First-principles data

Task: estimate the r²SCAN+SOC result for Ba2Sr2Ti2Se5S3 (P1).
Answer: alloy formation enthalpy from the P21/m parent compounds BaSrTiS4 and BaSrTiSe4 -0.240 meV/atom